Experiment gives unstrained Cu2SiTe4Zn (stannite, I-42m) a band gap of 1.47 eV (300 K, direct). Calculations on stannite Cu2SiTe4Zn (+3% (110) biaxial strain, out-of-plane dimension fixed) with GW (G₀W₀@r2SCAN) yield a theoretical bandgap of 0.67 eV.
Calculations on MoPtAu in Cmmm (on the lattice of MoPdPt) with r²SCAN yield an electronic density of states near the Fermi level (within about 0.2 eV) of 0.631 states/eV per atom, a Hill shear modulus of 106.2 GPa, an isotropic Young's modulus in the Voigt–Reuss–Hill (VRH) scheme of 285.3 GPa, a Hill-averaged Poisson ratio of 0.344, a longitudinal sound speed in the polycrystalline material of 4.989 km s⁻¹ and a transverse acoustic velocity v_T in polycrystalline form of 2.433 km s⁻¹.
Calculations on Co2PdSiO4 in Fmm2 (-1.5% biaxial strain in the (001) plane) with r²SCAN yield a unit-cell edge length a of 6.506 angstrom, a b-axis lattice constant of 6.539 angstrom, a c lattice constant of 8.735 angstrom, a ρ of 5.656 g cm⁻³, an average nearest-neighbor distance ⟨d_NN⟩ of 1.786 angstrom and a smallest first-neighbour distance of oxygen of 1.630 angstrom.
With PET-MAD-S 1.6 (machine-learned potential), we obtain for CuGe2Mg4Pd in P-6m2, No. 187 (uniaxially strained by +1% along [1-100]) a volume of 17.8 Å^3/atom.
Calculations on Ba2Na2O2S4U in P-1, No. 2 (+4.5% (001) biaxial strain, out-of-plane dimension fixed) with PBEsol yield a lowest ω_opt(Γ) (< 0 if imaginary) of 71.45 cm-1, a one-third of the trace of the high-frequency dielectric tensor of 4.962 and an orientationally averaged refractive index in the long-wavelength limit of 2.228.
Calculations on CdGaAsSe in R3m (on the lattice of CdGaSbSe) with PBEsol yield a Hill shear modulus of 24.36 GPa, an isotropic Young's modulus in the Voigt–Reuss–Hill (VRH) scheme of 58.44 GPa, an elastic stiffness coefficient c11 of 64.26 GPa, an elastic stiffness coefficient c12 of 13.96 GPa, an elastic stiffness coefficient c13 of 13.64 GPa and an elastic stiffness coefficient c33 of 82.44 GPa.
With PET-OMat-S (machine-learned potential), we obtain for HfTi2Cu in P4/mmm a compression modulus of 111 GPa.
With PET-OMat-S (machine-learned potential), we obtain for CuInPbS3 in Cmcm, No. 63 (remark: without LO-TO splitting) a highest optical phonon frequency at Γ of 305 cm-1.
Calculations on Fe4Ga2Ni in R-3m, No. 166 (under biaxial strain of -1.5% in the (0001) plane) with optB88-vdW yield an electronic density of states near the Fermi level (within about 0.2 eV) of 0.428 states/eV per atom, a spin polarisation of the electronic states near the Fermi level of 14.88 % and a highest spin magnetic moment among all atomic sites of 2.159 Bohr magnetons.
With HSE06, we obtain for Ba2Bi2O5 in P2_1/c, No. 14 (at 3 GPa) a theoretical bandgap of 2.77 eV.
With LDA, we obtain for B1 SZn an electronic density of states near the Fermi level (within about 0.2 eV) of 0.251 states/eV per atom and a ⟨v_F⟩ of 3.922 10⁵ m/s.
Calculations on Ge3Sc2Se3Te3 in R3m, No. 160 with MS-PBEl yield an electronic density of states near the Fermi level (within about 0.4 eV) of 0.198 states/eV per atom.
With HSE03, we obtain for HfOBr2 in R3m (at 0.5 GPa) a theoretical minimum direct band gap of 3.231 eV.
Calculations on Ca2MoO4 in I4/mmm, No. 139 (keeping the Sr2MoO4 lattice) with PBEsol yield an electronic density of states near the Fermi level (within about 0.2 eV) of 0.329 states/eV per atom.
With BEEF-vdW, we obtain for Ni3OsPt4 in I4/mmm, No. 139 (remark: doubtful) a ΔE_f of 0.02 eV per atom.
With SevenNet-l3i5 (machine-learned potential), we obtain for AuBi2Ni9 in P4/mmm, No. 123 a Hill shear modulus of 51.59 GPa, an isotropic Young's modulus in the Voigt–Reuss–Hill (VRH) scheme of 139.7 GPa, an elastic stiffness coefficient c11 of 213.8 GPa, an elastic stiffness coefficient c12 of 131.0 GPa, an elastic stiffness coefficient c13 of 132.3 GPa and an elastic stiffness coefficient c33 of 211.0 GPa.
With PET-OMAD-S (machine-learned potential), we obtain for V5Pd in C2/m (-1.5% biaxial strain in the (001) plane) an elastic strain energy of 4.298 meV atom⁻¹ and an average in-plane stress (tensile positive) of -3.564 GPa.
Calculations on AgCu2O4 in Imma, No. 74 with r²SCAN yield an electronic density of states near the Fermi level (within about 0.4 eV) of 0.432 states/eV per atom.
Calculations on Co3Mo4NiRh8 in Cm, No. 8 (under biaxial strain of +2% in the (010) plane) with MACE-MPA-0 (machine-learned potential) yield an elastic strain energy of 16.38 meV atom⁻¹ and an average in-plane stress (tensile positive) of 9.135 GPa.
With MACE-MPA-0 (machine-learned potential), we obtain for Al2Co3 in R-3m, No. 166 (uniaxially strained by -0.8% along [0001]) a volume of 12.6 Å^3/atom.
Calculations on Mo2Ir3Au3 in Pmmn with MACE-MPA-0 (machine-learned potential) (remark: without LO-TO splitting) yield a highest optical phonon frequency at Γ of 199 cm-1.
Calculations on GaNi6Ti in P4/mmm, No. 123 (under +1.8% shear between [100] and [001]) with HSE06 yield a theoretical bandgap of 0.00 eV.
With mBEEF, we obtain for Co2Cu3Mo in P-6m2, No. 187 an electronic density of states near the Fermi level (within about 0.2 eV) of 0.592 states/eV per atom, a spin polarisation of the electronic states near the Fermi level of -26.51 % and a highest spin magnetic moment among all atomic sites of 1.956 Bohr magnetons.
Calculations on Ce2Co2PbGeH2 in P4mm with SevenNet-l3i5 (machine-learned potential) yield an elastic stiffness coefficient c44 of 11.23 GPa, a Hill-averaged Poisson ratio of 0.387, a longitudinal sound speed in the polycrystalline material of 3.246 km s⁻¹, a transverse acoustic velocity v_T in polycrystalline form of 1.395 km s⁻¹ and an elastic-constant Debye temperature T_D of 185.7 K.